Relaxed structures from a DFT study of these cases:
- dicarbonyl(methylcyclopentadienyl)(nitrosyl)molybdenum adsorbed on a full inhibitor layer of (dimethylamino)trimethylsilane (bound by SiMe3(NMe2) + H* → SiC3H9* + C2H7N; 2.8 per nm²) on amorphous SiO2 with 4.1 OH per nm²
- the reaction Mo(MeCp)(CO)2(NO) → Mo(MeCp)(CO)(NO)* + CO (Mo(MeCp)(CO)2(NO) = dicarbonyl(methylcyclopentadienyl)(nitrosyl)molybdenum) at a full inhibitor layer of (dimethylamino)trimethylsilane (bound by SiMe3(NMe2) + H* → SiC3H9* + C2H7N; 2.8 per nm²) on amorphous SiO2 with 4.1 OH per nm²
- the reaction O-H* + Mo(MeCp)(CO)2(NO) → O-Mo(CO)2(NO)* + MeCpH (Mo(MeCp)(CO)2(NO) = dicarbonyl(methylcyclopentadienyl)(nitrosyl)molybdenum) at a full inhibitor layer of (dimethylamino)trimethylsilane (bound by SiMe3(NMe2) + H* → SiC3H9* + C2H7N; 2.8 per nm²) on amorphous SiO2 with 4.1 OH per nm²
- the reaction O-[C3H9Si]* + Mo(MeCp)(CO)2(NO) → O-Mo(CO)2(NO)* + [C3H9Si]MeCp (Mo(MeCp)(CO)2(NO) = dicarbonyl(methylcyclopentadienyl)(nitrosyl)molybdenum) at a full inhibitor layer of (dimethylamino)trimethylsilane (bound by SiMe3(NMe2) + H* → SiC3H9* + C2H7N; 2.8 per nm²) on amorphous SiO2 with 4.1 OH per nm²
- dicarbonyl(methylcyclopentadienyl)(nitrosyl)molybdenum adsorbed on a full inhibitor layer of (dimethylamino)trimethylsilane (bound by SiMe3(NMe2) + H* → SiC3H9* + C2H7N; 2.8 per nm²), less one molecule per cell, on amorphous SiO2 with 4.1 OH per nm²
- the reaction O-H* + Mo(MeCp)(CO)2(NO) → O-Mo(CO)2(NO)* + MeCpH (Mo(MeCp)(CO)2(NO) = dicarbonyl(methylcyclopentadienyl)(nitrosyl)molybdenum) at a full inhibitor layer of (dimethylamino)trimethylsilane (bound by SiMe3(NMe2) + H* → SiC3H9* + C2H7N; 2.8 per nm²), less one molecule per cell, on amorphous SiO2 with 4.1 OH per nm²
- the reaction Mo(MeCp)(CO)2(NO) → Mo(MeCp)(CO)(NO)* + CO (Mo(MeCp)(CO)2(NO) = dicarbonyl(methylcyclopentadienyl)(nitrosyl)molybdenum) at a full inhibitor layer of (dimethylamino)trimethylsilane (bound by SiMe3(NMe2) + H* → SiC3H9* + C2H7N; 2.8 per nm²), less one molecule per cell, on amorphous SiO2 with 4.1 OH per nm²
- the reaction O-[C3H9Si]* + Mo(MeCp)(CO)2(NO) → O-Mo(CO)2(NO)* + [C3H9Si]MeCp (Mo(MeCp)(CO)2(NO) = dicarbonyl(methylcyclopentadienyl)(nitrosyl)molybdenum) at a full inhibitor layer of (dimethylamino)trimethylsilane (bound by SiMe3(NMe2) + H* → SiC3H9* + C2H7N; 2.8 per nm²), less one molecule per cell, on amorphous SiO2 with 4.1 OH per nm²

They can include metastable forms and reference structures, such as a clean host or a free molecule. Learned potentials proposed many of the starting structures, and made any amorphous part.

A slab (C17H43MoNO63Si32), relaxed in r2SCAN+rVV10 with the first 34 atoms held:
157
Lattice="12.0481 0 0 -0.1842 12.0409 0 0 0 30" pbc="T T F"
H 6.495 8.504 6
H 1.397 2.37 6.221
H 5.891 4.253 6.189
H 11.44 11.547 6.236
O 0.269 11.591 6.618
O 0.771 2.226 6.933
O 8.161 3.645 7.092
H 10.633 4.226 7.212
Si 6.606 3.958 7.436
Si 6.571 8.685 7.449
Si 0.771 0.764 7.654
O 7.192 10.182 7.744
H 2.94 4.14 7.884
Si 9.444 3.98 8.027
O 5.941 2.668 8.148
O 7.549 7.546 8.092
O 5.076 8.57 8.086
O 2.237 0.405 8.21
O 6.488 5.182 8.481
O 9.145 0.083 8.704
O 11.695 0.874 8.784
O 9.067 5.368 8.81
O 3.884 10.753 8.875
O 9.703 2.679 8.951
Si 7.654 6.183 8.968
Si 7.948 10.878 9.001
Si 3.326 0.06 9.346
Si 10.2 1.178 9.301
Si 4.285 9.267 9.312
O 8.806 9.659 9.647
O 2.968 8.441 9.835
O 6.863 11.426 10.101
O 5.329 9.28 10.562
O 2.308 11.819 10.685
Si 3.014 4.303 9.327
O 3.047 5.899 9.451
O 4.472 1.16 9.66
Si 5.357 2.514 9.658
O 4.372 3.738 9.991
O 1.793 3.623 10.147
O 7.282 6.454 10.513
Si 2.864 7.019 10.569
O 6.539 2.636 10.765
O 10.334 1.094 10.907
Si 9.208 9.477 11.214
O 1.417 6.779 11.258
O 11.734 3.27 11.55
O 10.685 10.013 11.514
O 4.139 7.039 11.586
O 9.041 3.182 11.743
Si 1.301 3.327 11.665
O 9.001 7.958 11.703
Si 7.11 11.473 11.72
Si 10.449 2.368 11.916
Si 7.662 7.079 11.941
Si 4.967 8.41 11.921
Si 7.602 2.459 11.97
Si 1.987 0.295 12.126
O 7.897 0.875 12.075
O 8.197 10.364 12.094
O 1.97 1.93 12.19
O 0.3 11.839 12.362
O 6.407 7.971 12.531
O 1.702 4.584 12.642
Si 1.174 6.132 12.73
Si 11.383 10.641 12.833
O 5.907 11.21 12.776
O 3.982 9.257 12.879
O 7.961 5.946 13.043
O 11.706 6.156 13.298
O 2.722 11.619 13.257
O 10.69 1.874 13.424
O 0.203 9.401 13.406
O 7.088 2.869 13.451
O 1.935 7.209 13.697
O 10.321 11.314 13.875
Si 3.339 10.285 13.957
Si 1.128 8.475 14.368
Si 5.92 11.317 14.421
Si 10.23 0.765 14.51
H 4.333 3.513 14.602
Si 8.316 6.173 14.618
H 5.288 4.993 14.738
O 9.682 7.047 14.696
O 6.099 0.843 14.8
O 8.681 1.135 14.845
H 1.848 1.804 14.781
Si 7.276 1.938 14.785
Si 11.211 6.546 14.823
H 6.641 7.614 14.806
O 2.268 9.494 14.892
O 4.504 10.751 14.954
H 0.855 3.235 15.107
O 7.101 10.505 15.14
C 4.671 4.286 15.298
O 7.084 6.942 15.338
O 8.684 4.814 15.402
O 0.095 7.763 15.395
C 1.413 2.419 15.571
H 3.784 4.825 15.639
H 8.019 4.165 15.721
O 11.342 5.272 15.809
O 11.058 0.898 15.867
H 10.504 4.781 15.857
H 2.247 2.859 16.122
O 7.043 2.9 16.067
H 9.257 8.639 16.293
H 1.395 11.329 16.53
H 9.924 10.246 16.588
Si 0.335 1.429 16.714
Si 5.615 3.547 16.725
Si 7.461 10.283 16.773
H 4.377 1.396 16.861
H 3.793 7.051 16.893
C 9.151 9.538 16.896
H 1.945 5.073 17.068
H 6.133 8.201 17.121
C 1.045 11.967 17.345
H 8.455 0.529 17.369
C 2.854 7.088 17.426
H 5.15 9.658 17.354
H 6.699 0.413 17.542
H 6.698 5.646 17.488
C 1.888 6.053 17.519
C 6.134 9.214 17.524
C 4.637 2.201 17.552
C 7.453 11.914 17.673
H 11.269 3.374 17.763
H 2.101 0.217 17.938
H 3.71 2.626 17.947
H 9.337 9.27 17.941
C 6.189 4.803 17.957
H 0.394 11.365 17.984
C 11.786 2.482 18.125
C 2.341 8.214 18.144
C 0.794 6.532 18.291
H 2.831 9.17 18.256
H 5.171 1.778 18.404
H 5.332 5.197 18.51
H 11.935 5.989 18.51
H 6.285 9.139 18.604
H 0.58 2.817 18.739
H 6.865 4.347 18.685
C 1.07 7.876 18.67
H 11.524 9.275 18.71
H 7.565 11.716 18.743
H 11.101 1.934 18.776
C 0.148 8.781 19.416
Mo 2.709 6.43 19.684
H 0.694 9.553 19.958
H 11.582 8.228 20.128
N 3.115 4.731 20.165
C 4.473 7.1 20.28
O 3.366 3.609 20.404
O 5.508 7.491 20.599
C 1.964 6.844 21.472
O 1.481 7.101 22.483

A slab (C17H43MoNO63Si32), relaxed in r2SCAN+rVV10 with the first 34 atoms held:
157
Lattice="12.0481 0 0 -0.1842 12.0409 0 0 0 30" pbc="T T F"
H 6.495 8.504 6
H 1.397 2.37 6.221
H 5.891 4.253 6.189
H 11.44 11.547 6.236
O 0.269 11.591 6.618
O 0.771 2.226 6.933
O 8.161 3.645 7.092
H 10.633 4.226 7.212
Si 6.606 3.958 7.436
Si 6.571 8.685 7.449
Si 0.771 0.764 7.654
O 7.192 10.182 7.744
H 2.94 4.14 7.884
Si 9.444 3.98 8.027
O 5.941 2.668 8.148
O 7.549 7.546 8.092
O 5.076 8.57 8.086
O 2.237 0.405 8.21
O 6.488 5.182 8.481
O 9.145 0.083 8.704
O 11.695 0.874 8.784
O 9.067 5.368 8.81
O 3.884 10.753 8.875
O 9.703 2.679 8.951
Si 7.654 6.183 8.968
Si 7.948 10.878 9.001
Si 3.326 0.06 9.346
Si 10.2 1.178 9.301
Si 4.285 9.267 9.312
O 8.806 9.659 9.647
O 2.968 8.441 9.835
O 6.863 11.426 10.101
O 5.329 9.28 10.562
O 2.308 11.819 10.685
Si 3.016 4.301 9.326
O 3.056 5.898 9.441
O 4.473 1.159 9.661
Si 5.358 2.513 9.657
O 4.373 3.736 9.993
O 1.796 3.623 10.152
O 7.289 6.457 10.514
Si 2.869 7.015 10.56
O 6.544 2.636 10.758
O 10.334 1.1 10.908
O 1.42 6.766 11.24
Si 9.209 9.477 11.211
O 10.69 10.017 11.493
O 11.736 3.27 11.555
O 4.143 7.034 11.58
Si 1.304 3.324 11.669
O 9.008 7.96 11.706
Si 7.112 11.474 11.72
O 9.037 3.183 11.759
Si 10.448 2.371 11.921
Si 7.671 7.076 11.944
Si 4.973 8.403 11.918
Si 7.595 2.46 11.972
Si 1.995 0.294 12.13
O 7.897 0.877 12.073
O 8.2 10.365 12.091
O 1.974 1.929 12.202
O 0.307 11.84 12.367
O 6.41 7.96 12.533
O 1.707 4.582 12.645
Si 1.18 6.13 12.716
Si 11.373 10.648 12.816
O 5.914 11.214 12.784
O 3.987 9.251 12.874
O 7.982 5.941 13.039
O 11.713 6.16 13.286
O 2.737 11.616 13.258
O 10.694 1.875 13.428
O 7.047 2.869 13.442
O 0.184 9.406 13.404
O 1.94 7.221 13.67
O 10.29 11.317 13.837
Si 3.354 10.28 13.955
Si 1.126 8.483 14.34
Si 5.933 11.317 14.431
Si 10.197 0.76 14.491
Si 8.353 6.112 14.618
H 4.212 3.463 14.727
O 9.704 7.006 14.717
O 6.079 0.842 14.818
O 8.653 1.156 14.819
Si 7.244 1.953 14.785
H 5.125 4.974 14.836
Si 11.239 6.528 14.822
H 6.612 7.468 14.848
O 2.268 9.492 14.88
H 1.818 1.663 14.956
O 4.524 10.723 14.956
O 7.136 10.529 15.138
H 0.913 3.141 15.318
O 8.752 4.724 15.332
C 4.562 4.237 15.415
O 7.111 6.833 15.373
O 0.122 7.754 15.387
H 8.077 4.135 15.729
C 1.405 2.273 15.764
H 3.68 4.739 15.823
O 11.437 5.252 15.795
O 10.999 0.84 15.862
H 10.608 4.757 15.903
O 7.016 2.912 16.071
H 9.995 10.109 16.232
H 2.252 2.634 16.351
H 9.267 8.513 16.437
H 1.25 11.168 16.607
Si 7.584 10.305 16.747
Si 0.231 1.281 16.811
Si 5.605 3.532 16.785
C 9.265 9.536 16.809
H 4.432 1.345 17.014
H 1.86 7.071 16.978
H 6.223 8.249 17.128
H 8.632 0.536 17.328
C 0.857 11.768 17.432
H 6.879 0.454 17.54
H 1.287 4.512 17.524
H 6.684 5.648 17.502
H 5.299 9.726 17.453
C 6.278 9.251 17.553
C 7.625 11.937 17.648
C 4.715 2.163 17.68
H 9.605 9.518 17.849
H 11.117 3.202 17.884
C 1.984 6.588 17.934
C 6.164 4.823 17.991
H 0.153 11.151 17.995
H 3.803 2.57 18.127
O 9.621 6.039 18.086
H 1.695 12.007 18.094
C 11.579 2.271 18.223
C 1.688 5.226 18.227
H 5.32 1.758 18.494
H 5.293 5.237 18.508
H 2.457 9.267 18.5
N 10.633 6.238 18.645
H 6.496 9.148 18.62
H 10.816 1.692 18.749
H 6.83 4.398 18.746
H 7.759 11.732 18.715
H 0.302 2.534 18.951
C 2.452 7.215 19.122
H 4.01 8.66 19.076
C 2.931 8.623 19.242
Mo 0.17 6.519 19.482
C 1.969 5.003 19.599
C 11.725 8.39 19.869
H 1.864 4.072 20.134
O 11.477 9.498 20.067
C 2.436 6.237 20.152
H 2.731 9.031 20.233
C 11.449 5.963 21.214
H 2.744 6.399 21.174
O 11.032 5.603 22.224

A slab (C9H36O60Si32), relaxed in r2SCAN+rVV10 with the first 34 atoms held:
137
Lattice="12.0481 0 0 -0.1842 12.0409 0 0 0 27.5" pbc="T T F"
H 6.495 8.504 6
H 1.397 2.37 6.221
H 5.891 4.253 6.189
H 11.44 11.547 6.235
O 0.269 11.591 6.618
O 0.771 2.226 6.933
O 8.161 3.645 7.092
H 10.633 4.226 7.212
Si 6.606 3.958 7.436
Si 6.571 8.685 7.449
Si 0.771 0.764 7.654
O 7.192 10.182 7.743
H 2.94 4.14 7.884
Si 9.444 3.98 8.027
O 5.941 2.668 8.148
O 7.549 7.546 8.092
O 5.076 8.57 8.086
O 2.237 0.405 8.21
O 6.488 5.182 8.481
O 9.145 0.083 8.704
O 11.695 0.874 8.784
O 9.067 5.368 8.81
O 3.884 10.753 8.875
O 9.703 2.679 8.951
Si 7.654 6.183 8.968
Si 7.948 10.878 9
Si 3.326 0.06 9.347
Si 10.2 1.178 9.301
Si 4.285 9.267 9.312
O 8.806 9.659 9.647
O 2.968 8.441 9.835
O 6.863 11.426 10.101
O 5.329 9.28 10.562
O 2.308 11.819 10.685
Si 3.013 4.302 9.327
O 3.042 5.898 9.452
O 4.472 1.16 9.661
Si 5.356 2.515 9.656
O 4.373 3.739 9.991
O 1.795 3.617 10.149
O 7.289 6.453 10.516
Si 2.86 7.019 10.569
O 6.542 2.639 10.758
O 10.337 1.1 10.907
Si 9.212 9.48 11.212
O 1.414 6.774 11.259
O 10.693 10.014 11.502
O 11.738 3.276 11.555
O 4.139 7.038 11.584
O 9.041 3.187 11.745
Si 1.306 3.326 11.669
O 9.007 7.962 11.704
Si 7.114 11.476 11.719
Si 10.451 2.374 11.916
Si 7.671 7.079 11.943
Si 4.971 8.406 11.919
Si 7.6 2.464 11.965
Si 1.994 0.294 12.13
O 7.898 0.881 12.072
O 8.203 10.369 12.091
O 1.97 1.929 12.201
O 0.31 11.832 12.373
O 6.41 7.962 12.531
O 1.717 4.583 12.642
Si 1.185 6.13 12.736
Si 11.379 10.64 12.828
O 5.916 11.215 12.782
O 3.991 9.258 12.877
O 7.987 5.951 13.046
O 11.727 6.135 13.333
O 2.741 11.623 13.256
O 10.69 1.878 13.423
O 7.069 2.878 13.439
O 0.182 9.396 13.419
O 1.946 7.224 13.684
O 10.298 11.317 13.847
Si 3.353 10.287 13.956
Si 1.133 8.482 14.363
Si 5.928 11.325 14.427
Si 10.209 0.763 14.493
Si 8.352 6.159 14.621
H 4.244 3.531 14.671
O 9.714 7.036 14.718
O 6.084 0.853 14.804
O 8.664 1.152 14.828
Si 7.258 1.953 14.776
H 5.196 5.017 14.79
H 6.63 7.546 14.817
H 1.895 1.8 14.941
Si 11.244 6.539 14.86
O 2.269 9.505 14.882
O 4.519 10.74 14.957
O 7.122 10.535 15.147
H 0.81 3.185 15.168
C 4.609 4.295 15.363
O 8.725 4.789 15.386
O 7.116 6.91 15.354
O 0.135 7.759 15.415
C 1.374 2.406 15.686
H 8.047 4.161 15.712
H 3.735 4.82 15.758
O 11.024 0.862 15.856
H 10.57 4.776 15.924
O 11.391 5.293 15.875
O 7.026 2.918 16.058
H 2.134 2.905 16.289
H 9.281 8.617 16.336
H 9.969 10.239 16.376
H 1.332 11.287 16.561
Si 5.612 3.557 16.743
Si 0.264 1.375 16.762
C 9.229 9.581 16.837
Si 7.533 10.318 16.765
H 4.406 1.391 16.935
H 6.183 8.253 17.11
H 8.552 0.558 17.349
C 0.958 11.9 17.385
H 6.797 0.462 17.533
H 6.738 5.641 17.474
H 5.248 9.709 17.485
C 4.677 2.204 17.613
C 6.235 9.245 17.56
C 7.546 11.954 17.662
H 11.137 3.282 17.826
H 9.519 9.438 17.882
H 2 0.132 18.006
H 3.753 2.616 18.027
C 6.201 4.826 17.961
H 0.294 11.276 17.988
C 11.62 2.368 18.177
H 5.247 1.787 18.445
H 5.35 5.265 18.489
H 6.463 9.116 18.622
H 10.884 1.786 18.737
H 6.858 4.374 18.708
H 7.662 11.76 18.733
H 0.362 2.663 18.871

A slab (C17H43MoNO63Si32), relaxed in r2SCAN+rVV10 with the first 34 atoms held:
157
Lattice="12.0481 0 0 -0.1842 12.0409 0 0 0 30" pbc="T T F"
H 6.495 8.504 6
H 1.397 2.37 6.221
H 5.891 4.253 6.189
H 11.44 11.547 6.235
O 0.269 11.591 6.618
O 0.771 2.226 6.933
O 8.161 3.645 7.092
H 10.633 4.226 7.212
Si 6.606 3.958 7.436
Si 6.571 8.685 7.449
Si 0.771 0.764 7.654
O 7.192 10.182 7.744
H 2.94 4.14 7.884
Si 9.444 3.98 8.027
O 5.941 2.668 8.148
O 7.549 7.546 8.092
O 5.076 8.57 8.086
O 2.237 0.405 8.21
O 6.488 5.182 8.481
O 9.145 0.083 8.704
O 11.695 0.874 8.784
O 9.067 5.368 8.81
O 3.884 10.753 8.875
O 9.703 2.679 8.951
Si 7.654 6.183 8.968
Si 7.948 10.878 9.001
Si 3.326 0.06 9.346
Si 10.2 1.178 9.301
Si 4.285 9.267 9.312
O 8.806 9.659 9.647
O 2.968 8.441 9.835
O 6.863 11.426 10.101
O 5.329 9.28 10.562
O 2.308 11.819 10.685
Si 3.015 4.307 9.329
O 3.031 5.901 9.465
O 4.467 1.163 9.659
Si 5.355 2.514 9.657
O 4.376 3.743 9.99
O 1.796 3.621 10.151
O 7.321 6.464 10.519
Si 2.856 7.026 10.581
O 6.534 2.617 10.769
O 10.338 1.092 10.906
Si 9.2 9.486 11.216
O 1.408 6.786 11.277
O 10.671 10.062 11.478
O 11.737 3.276 11.554
O 4.133 7.041 11.595
O 9.033 3.185 11.723
Si 1.309 3.335 11.671
O 9.032 7.972 11.73
Si 7.108 11.484 11.713
Si 10.444 2.375 11.892
Si 4.991 8.398 11.926
Si 7.597 2.453 11.974
Si 7.699 7.073 11.963
Si 1.997 0.313 12.125
O 7.926 0.874 12.086
O 8.174 10.358 12.094
O 1.99 1.949 12.209
O 0.291 11.903 12.343
O 6.426 7.94 12.52
O 1.701 4.592 12.651
Si 1.16 6.137 12.749
O 5.869 11.269 12.733
Si 11.377 10.693 12.786
O 4.01 9.259 12.884
O 8.053 5.912 13.01
O 0.227 9.467 13.337
O 2.724 11.622 13.251
O 10.665 1.918 13.421
O 7.069 2.864 13.449
O 11.699 6.119 13.35
O 1.894 7.236 13.714
O 10.291 11.351 13.819
Si 3.358 10.292 13.948
H 10.125 3.889 14.262
Si 1.105 8.54 14.334
Si 5.928 11.339 14.377
Si 10.219 0.784 14.491
H 4.209 2.935 14.522
Si 8.616 5.606 14.497
O 9.278 4.126 14.648
O 6.154 0.844 14.811
Si 7.293 1.991 14.819
H 4.713 4.615 14.759
O 8.705 1.185 14.931
Si 11.319 6.5 14.924
O 9.712 6.746 14.891
O 2.267 9.521 14.876
O 4.519 10.781 14.944
O 7.138 10.492 14.991
C 4.294 3.738 15.259
O 0.021 7.906 15.356
H 3.282 3.998 15.58
O 7.407 5.61 15.566
O 11.161 0.88 15.774
H 9.618 8.916 15.836
H 7.242 4.707 15.888
O 11.769 5.354 15.92
O 6.909 2.917 16.101
H 6.678 7.665 16.283
H 9.916 10.56 16.384
H 1.602 2.645 16.54
Si 7.513 9.998 16.539
H 1.692 11.696 16.479
C 9.335 9.657 16.583
Si 5.347 3.212 16.701
H 0 3.327 16.836
O 3.16 6.529 16.824
H 4.476 0.881 16.868
C 6.481 8.509 16.944
H 5.419 8.758 16.869
Si 11.951 0.948 17.206
C 0.751 2.624 17.223
H 9.883 4.225 17.234
C 2.179 6.049 17.174
H 0.487 10.644 17.228
C 0.967 11.624 17.293
H 7.73 0.272 17.482
C 4.621 1.723 17.545
H 5.778 5.526 17.541
H 9.45 6.915 17.641
H 9.642 9.284 17.564
C 7.083 11.358 17.74
Mo 0.439 5.384 17.848
H 6.003 11.502 17.781
H 3.643 2.008 17.946
C 5.559 4.551 17.978
H 6.669 8.178 17.97
C 9.938 4.831 18.129
H 8.103 5.923 18.072
H 1.096 2.877 18.231
H 1.523 11.656 18.234
C 9.16 6.1 18.313
C 0.122 7.231 18.349
H 5.234 1.397 18.386
H 9.907 1.571 18.469
C 10.701 0.828 18.578
H 4.639 4.651 18.561
H 10.047 11.882 18.571
H 6.359 4.285 18.675
O -0.047 8.321 18.681
H 7.415 11.087 18.747
C 10.424 4.454 19.35
N 1.16 5.156 19.496
H 11.166 0.962 19.559
H 10.897 3.508 19.581
C 9.338 6.429 19.763
H 9.223 8.555 19.911
C 10.072 5.456 20.347
H 7.713 7.728 20.255
C 8.797 7.664 20.384
O 1.641 4.994 20.556
H 10.376 5.422 21.384
H 9.021 7.706 21.45

A slab (C11H35MoNO63Si32), relaxed in r2SCAN+rVV10 with the first 34 atoms held:
143
Lattice="12.0481 0 0 -0.1842 12.0409 0 0 0 30" pbc="T T F"
H 6.495 8.504 6
H 1.397 2.37 6.221
H 5.891 4.253 6.189
H 11.44 11.547 6.235
O 0.269 11.591 6.618
O 0.771 2.226 6.933
O 8.161 3.645 7.092
H 10.633 4.226 7.212
Si 6.606 3.958 7.436
Si 6.571 8.685 7.449
Si 0.771 0.764 7.654
O 7.192 10.182 7.744
H 2.94 4.14 7.884
Si 9.444 3.98 8.027
O 5.941 2.668 8.148
O 7.549 7.546 8.092
O 5.076 8.57 8.086
O 2.237 0.405 8.21
O 6.488 5.182 8.481
O 9.145 0.083 8.704
O 11.695 0.874 8.784
O 9.067 5.368 8.81
O 3.884 10.753 8.875
O 9.703 2.679 8.951
Si 7.654 6.183 8.968
Si 7.948 10.878 9.001
Si 3.326 0.06 9.346
Si 10.2 1.178 9.301
Si 4.285 9.267 9.312
O 8.806 9.659 9.647
O 2.968 8.441 9.835
O 6.863 11.426 10.101
O 5.329 9.28 10.562
O 2.308 11.819 10.685
Si 3.018 4.301 9.329
O 3.045 5.896 9.453
O 4.468 1.161 9.659
Si 5.358 2.511 9.658
O 4.377 3.738 9.993
O 1.8 3.616 10.157
O 7.302 6.466 10.514
Si 2.872 7.02 10.568
O 6.535 2.611 10.772
O 10.343 1.093 10.905
Si 9.198 9.47 11.215
O 1.424 6.779 11.258
O 10.681 10.012 11.493
O 11.734 3.275 11.568
O 4.142 7.037 11.586
O 9.036 3.171 11.716
Si 1.302 3.324 11.672
O 9.014 7.957 11.729
Si 7.108 11.477 11.713
Si 10.443 2.369 11.911
Si 4.984 8.402 11.926
Si 7.602 2.45 11.974
Si 7.674 7.071 11.96
Si 1.988 0.289 12.13
O 7.915 0.868 12.098
O 8.183 10.358 12.09
O 1.961 1.928 12.219
O 0.301 11.831 12.369
O 6.417 7.955 12.525
O 1.702 4.582 12.655
Si 1.179 6.136 12.727
O 5.868 11.243 12.728
Si 11.371 10.634 12.814
O 3.989 9.252 12.88
O 7.988 5.903 13.01
O 11.71 6.161 13.294
O 2.727 11.618 13.261
O 10.694 1.844 13.411
O 0.183 9.396 13.405
O 7.089 2.876 13.45
O 1.927 7.212 13.708
O 10.277 11.294 13.836
Si 3.354 10.282 13.956
H 4.233 3.148 14.376
Si 1.121 8.489 14.365
Si 5.929 11.333 14.371
Si 10.205 0.736 14.478
O 9.348 4.166 14.51
Si 8.607 5.621 14.476
H 5.109 4.673 14.557
O 6.144 0.847 14.778
Si 7.293 1.983 14.809
H 0.692 3.033 14.835
O 9.706 6.778 14.83
O 8.704 1.176 14.924
H 10.215 4.191 14.949
Si 11.295 6.477 14.863
O 2.263 9.506 14.887
O 4.524 10.767 14.943
O 7.149 10.51 14.993
C 4.477 3.949 15.078
H 3.548 4.464 15.329
H 1.897 1.888 15.45
O 0.091 7.78 15.408
O 7.436 5.652 15.588
C 1.163 2.649 15.741
H 9.611 9 15.748
O 11.129 0.792 15.799
O 11.607 5.189 15.766
H 7.333 4.779 15.993
O 6.929 2.904 16.097
H 1.841 3.447 16.113
H 6.595 7.743 16.284
H 4.345 1.023 16.641
Si 5.355 3.307 16.592
C 9.33 9.62 16.598
Si 7.522 10.026 16.551
H 9.952 10.517 16.584
Si 11.964 1.754 16.822
H 9.94 3.216 16.884
O 2.977 6.726 16.918
H 5.388 8.861 16.935
C 6.442 8.576 16.971
C 2.135 5.962 17.066
C 4.476 1.848 17.342
Mo 0.66 4.713 17.407
H 7.891 0.3 17.458
H 5.801 5.59 17.515
H 9.571 9.062 17.508
H 1.446 0.002 17.599
C 10.682 2.886 17.614
H 3.489 2.175 17.683
C 7.148 11.438 17.715
H 6.084 11.685 17.708
C 5.55 4.605 17.911
H 6.657 8.213 17.98
C 0.735 0.677 18.081
H 5.007 1.476 18.221
H 10.935 3.773 18.234
H 10.164 2.256 18.346
H 4.616 4.697 18.472
H 12.036 0.062 18.59
H 6.324 4.312 18.625
C -0.04 6.127 18.572
H 7.413 11.158 18.738
H 1.276 1.246 18.84
N 1.586 4.051 18.823
O 11.63 6.964 19.258
O 2.18 3.617 19.735

A slab (C9H36O60Si32), relaxed in r2SCAN+rVV10 with the first 34 atoms held:
137
Lattice="12.0481 0 0 -0.1842 12.0409 0 0 0 27.5" pbc="T T F"
H 6.495 8.504 6
H 1.397 2.37 6.221
H 5.891 4.253 6.189
H 11.44 11.547 6.235
O 0.269 11.591 6.618
O 0.771 2.226 6.933
O 8.161 3.645 7.092
H 10.633 4.226 7.212
Si 6.606 3.958 7.436
Si 6.571 8.685 7.449
Si 0.771 0.764 7.654
O 7.192 10.182 7.743
H 2.94 4.14 7.884
Si 9.444 3.98 8.027
O 5.941 2.668 8.148
O 7.549 7.546 8.092
O 5.076 8.57 8.086
O 2.237 0.405 8.21
O 6.488 5.182 8.481
O 9.145 0.083 8.704
O 11.695 0.874 8.784
O 9.067 5.368 8.81
O 3.884 10.753 8.875
O 9.703 2.679 8.951
Si 7.654 6.183 8.968
Si 7.948 10.878 9
Si 3.326 0.06 9.347
Si 10.2 1.178 9.301
Si 4.285 9.267 9.312
O 8.806 9.659 9.647
O 2.968 8.441 9.835
O 6.863 11.426 10.101
O 5.329 9.28 10.562
O 2.308 11.819 10.685
Si 3.013 4.302 9.33
O 3.03 5.897 9.464
O 4.471 1.162 9.661
Si 5.357 2.515 9.658
O 4.377 3.742 9.991
O 1.799 3.611 10.153
O 7.289 6.45 10.516
Si 2.856 7.023 10.578
O 6.541 2.631 10.766
O 10.341 1.096 10.906
Si 9.218 9.472 11.206
O 1.413 6.785 11.28
O 10.705 10 11.476
O 11.742 3.275 11.565
O 4.137 7.042 11.589
O 9.048 3.182 11.74
Si 1.31 3.328 11.674
O 9.011 7.956 11.7
Si 7.121 11.469 11.718
Si 10.456 2.369 11.916
Si 7.671 7.078 11.942
Si 4.972 8.41 11.922
Si 7.609 2.456 11.966
Si 1.997 0.298 12.13
O 7.907 0.873 12.077
O 8.211 10.362 12.087
O 1.974 1.933 12.211
O 0.311 11.836 12.365
O 6.413 7.967 12.529
O 1.72 4.586 12.646
Si 1.189 6.133 12.757
Si 11.389 10.629 12.801
O 5.925 11.204 12.782
O 3.993 9.262 12.882
O 7.983 5.955 13.051
O 2.747 11.632 13.254
O 10.691 1.863 13.421
O 7.1 2.869 13.449
O 11.736 6.129 13.368
O 0.21 9.393 13.382
O 1.953 7.223 13.708
O 10.285 11.287 13.806
Si 3.356 10.297 13.957
Si 1.143 8.498 14.361
Si 5.941 11.314 14.427
Si 10.229 0.724 14.476
H 4.289 3.506 14.577
Si 8.35 6.178 14.624
H 5.269 4.974 14.678
O 9.709 7.06 14.712
O 6.118 0.841 14.802
Si 7.291 1.942 14.784
H 6.649 7.593 14.832
O 8.699 1.143 14.858
Si 11.24 6.575 14.88
O 2.272 9.523 14.887
H 0.618 3.229 14.986
O 4.525 10.749 14.957
H 1.892 2.024 15.241
O 7.124 10.511 15.152
C 4.652 4.282 15.256
O 8.722 4.815 15.403
O 7.114 6.931 15.356
O 0.126 7.807 15.414
H 3.781 4.837 15.614
C 1.167 2.669 15.746
H 8.044 4.178 15.713
O 11.114 0.749 15.802
O 11.388 5.373 15.944
H 10.58 4.845 16.024
O 7.043 2.91 16.061
H 1.721 3.4 16.34
H 9.279 8.609 16.404
H 9.956 10.237 16.389
Si 5.597 3.552 16.683
H 4.384 1.388 16.821
Si 0.014 1.667 16.806
Si 7.517 10.304 16.778
C 9.22 9.589 16.873
H 10.076 3.086 17.225
H 6.226 8.207 17.159
H 1.428 11.883 17.261
H 8.471 0.573 17.357
H 5.227 9.643 17.431
C 4.609 2.209 17.505
H 6.709 5.626 17.457
H 6.72 0.42 17.552
C 6.225 9.218 17.564
C 7.487 11.941 17.672
H 3.656 2.631 17.838
C 10.91 2.718 17.831
C 0.958 0.471 17.87
C 6.138 4.821 17.922
H 9.512 9.484 17.921
H 11.415 3.584 18.265
H 5.113 1.804 18.384
H 5.268 5.274 18.404
H 0.095 11.856 18.42
H 1.584 0.992 18.599
H 10.475 2.133 18.645
H 6.413 9.146 18.639
H 6.752 4.364 18.702
H 7.617 11.747 18.741
